First-principles data

DFT-r2SCAN gives NiGa3 (Cmmm, No. 65) a density of 7.08 g/cm³, a cohesive energy of 3.53 eV/atom and a states at Fermi level of 0.34 per eV per atom.